Calculated properties

Crystal; Symmetry; System; Theory; Remark; Result
amorphous Ga-Zn oxide (Ga:Zn = 2:1); -; "Ga atom (bonded to 4 O; 3.71 Å from the defect) at interstitial H (charge -1; as a hydroxyl; nearest metals Ga at 2.4 Å, Ga at 2.6 Å, Ga at 2.9 Å, Zn at 3.0 Å and Ga at 3.1 Å)"; r²SCAN; "such values missed their lab check; a learned potential made the glass; metals trap two of the electrons"; "C_Q(⁷¹Ga) 20.3 MHz; quadrupolar asymmetry parameter ηQ 0.62"
HfO2; Pca21; C on O's site next to F on O's site, charge 0, spin 1/2, on the O site with 3 Hf at a mean 2.10 Å and the O site with 4 Hf at a mean 2.18 Å, about C1 symmetry, nucleus: Hf with 6 O at 2.07 to 2.30 Å and 1 C at 2.23 Å, 2.23 Å from the atom with the most spin; HSE; "this charge is never the stable one; the electron may be partly the host's own; the isotropic part lacks core polarization"; "¹⁷⁷Hf Fermi contact hyperfine interaction 89.6 MHz; ¹⁷⁷Hf anisotropic hyperfine parameter b (A∥ = a + 2b) 13.2 MHz"
Ni3Si; Pm-3m; Cd on Si's site; RPBE on r2SCAN geometries; not checked against measurements; defect formation energy of dissolved Cd, chemical potentials fixed by bulk Cd and bulk Si 2.61 eV
hexagonal Ru; No. 194; potassium diffusion via vacancies, replacing ruthenium, with a ruthenium-site vacancy as its partner; r²SCAN; this method missed its lab check on differences between solutes; "diffusion activation energy at the equilibrium vacancy concentration 3.90 eV; Q at fixed vacancy concentration 1.08 eV"